dried a-SiO2 slab with a free OH coverage of 1.4 nm⁻² and strained Si exposed at the surface, surface Si atom (bonded to 3 O, and to F of the adsorbate; 1.2 Å below the adsorbate-free surface's top heavy atom) beside reacted F2 (split into 2 × F (on Si)), coverage 0.69 per nm²; r²SCAN ΔSCF on r²SCAN+rVV10 geometries (remark: its lab check passed, but had no case like this; one small patch, and a learned potential made the glass; the surface is metastable, as it has a lower form; other products may be lower); binding energy Eb of the silicon 2p3/2 level with respect to the vacuum level of the surface without adsorbates (calibrated to one measured line) 109.22 eV; silicon 2p3/2 core-electron binding energy shift (ΔCEBE) from the same level in the substrate 0.41 eV; initial-state contribution to the Si 2p3/2 core-level shift relative to the substrate peak 0.09 eV; screening component of the substrate-referenced silicon 2p3/2 binding-energy shift 0.32 eV
β-Si3N4(0001) with 6.0 F and 6.0 NH per nm², surface Si atom (bonded to 4 N; 2.7 Å below the surface's top heavy atom; one of 9 alike); r²SCAN ΔSCF on r²SCAN+rVV10 geometries (remark: its lab check passed, but had no case like this); Si 2p3/2 BE (vs. E_vac, one-point calibration to experiment) 106.91 eV
H-capped Si(110) with H bonded 1:1 to the top-layer Si atoms, surface Si atom (bonded to 3 Si, and to O of the adsorbate; level with the adsorbate-free surface's top heavy atom) beside reacted acetic acid (turned into C2H5O2 (with H from the slab, on Si)), coverage 0.80 per nm²; HSE06 ΔSCF on r²SCAN+rVV10 geometries (remark: other products may be lower); binding energy Eb of the silicon 2p3/2 level with respect to the vacuum level of the surface without adsorbates (calibrated to one measured line) 104.75 eV; silicon 2p3/2 core-electron binding energy shift (ΔCEBE) from the same level in the substrate 0.79 eV
bare C54-TiSi2(001), surface Si atom (bonded to 4 Ti and 2 Si, and to Si of the adsorbate; level with the adsorbate-free surface's top heavy atom) beside reacted Si2H6 (split into 2 × SiH3 (on Si and Ti)), coverage 0.64 per nm²; r²SCAN ΔSCF on r²SCAN+rVV10 geometries (remark: its lab check passed, but had no case like this; the thin slab distorts; the surface is metastable, as it has a lower form; other products may be lower); Si 2p3/2 XPS peak position on a Fermi-referenced binding-energy scale calibrated with one measured line 99.21 eV; silicon 2p3/2 core-electron binding energy shift (ΔCEBE) from the same level in the substrate 0.24 eV; initial-state contribution to the Si 2p3/2 core-level shift relative to the substrate peak 0.29 eV; screening component of the substrate-referenced silicon 2p3/2 binding-energy shift -0.05 eV
Si-terminated bare CoSi2(111) surface (outermost trilayer Si-Co-Si), surface Si atom (bonded to 3 Co, and to N of the adsorbate; 0.2 Å above the adsorbate-free surface's top heavy atom) beside intact adsorbed NH, coverage 0.91 per nm²; RPBE ΔSCF on r²SCAN+rVV10 geometries (remark: its lab check passed, but had no case like this; a bond of the surface opens); Si 2p3/2 XPS peak position on a Fermi-referenced binding-energy scale calibrated with one measured line 99.55 eV; silicon 2p3/2 core-electron binding energy shift (ΔCEBE) from the same level in the substrate 0.06 eV
clean NiSi(010) (Pnma setting, b the shortest axis), surface Si atom (bonded to 4 Ni and Si, and to S of the adsorbate; level with the adsorbate-free surface's top heavy atom) beside reacted MeSH (split into CH3S (on Si) and H (on Si)), coverage 0.89 per nm²; r²SCAN ΔSCF on r²SCAN+rVV10 geometries (remark: its lab check passed, but had no case like this; the thin slab distorts; the surface is metastable, as it has a lower form; other products may be lower); Si 2p3/2 XPS peak position on a Fermi-referenced binding-energy scale calibrated with one measured line 99.56 eV; silicon 2p3/2 core-electron binding energy shift (ΔCEBE) from the same level in the substrate -0.01 eV; initial-state contribution to the Si 2p3/2 core-level shift relative to the substrate peak -0.04 eV; screening component of the substrate-referenced silicon 2p3/2 binding-energy shift 0.03 eV
clean m-HfO2(-111), Si atom (in Cl4Si2; bonded to 2 Cl and Si, and to O of the surface; one of 2 alike) of reacted Si2Cl6 (split into Cl4Si2 (on Hf and O) and 2 × Cl (on Hf)), coverage 0.76 per nm²; HSE06 ΔSCF on r²SCAN+rVV10 geometries (remark: its lab check passed, but had no case like this; other products may be lower); binding energy Eb of the silicon 2p3/2 level with respect to the vacuum level of the surface without adsorbates (calibrated to one measured line) 108.15 eV
clean, distorted cubic TaN(100) surface, Si atom (in H4NSi2; bonded to H and N, and to 2 N of the surface) of reacted trisilylamine (split into SiH2 (on N and Ta), 3 × H (on Ta) and H4NSi2 (on N and Ta)), coverage 0.65 per nm²; PBEsol ΔSCF on r²SCAN+rVV10 geometries (remark: its lab check passed, but had no case like this; the thin slab distorts; the surface is metastable, as it has a lower form; the slab is probably too thin, so it may be 0.4 eV off; other products may be lower); Si 2p3/2 XPS peak position on a Fermi-referenced binding-energy scale calibrated with one measured line 101.24 eV